Computed values

With GGA-PBEsol, we obtain for a thin film exposing the (001) face of Fe3Co4 intermetallic (about 10 Å thick ({100} on the underlying cubic axes)) a work function φ of 4.16 eV. With HISS, we obtain for a free-standing 2D crystal of ScHf3Te8 (scandium hafnium telluride) (C2/m, monoclinic) (2 layers) (remark: doubtful) a work function φ of 5.92 eV. Calculations on the (0001) face of Ta2W intermetallic (P-3m1, trigonal) (8.5 Å film) with r²SCAN yield a work function φ of 3.81 eV. With r2SCAN+SOC, we obtain for a neutral Ta vacancy (V_{Ta}) in a sheet of Zr2TaSe6 (zirconium tantalum selenide) (36-atom cell) a work function φ of 5.87 eV. With HSE06, we obtain for the (110) face of Ti2Mo2Ru intermetallic (I4/mmm, tetragonal) (6.5 Å film) a work function φ of 4.50 eV. With HSE06, we obtain for the (110) face of Nb4Mn5Al intermetallic (P4/mmm, tetragonal) (4.3 Å film) (remark: doubtful) a work function φ of 4.33 eV. Calculations on a sheet of Hf3TiTe8 with GGA-PBEsol yield a work function φ of 4.78 eV. With TASK, we obtain for the (110) face of CaIrB (calcium iridium boride) (C2/m, monoclinic) (10.9 Å film) a work function φ of 3.11 eV.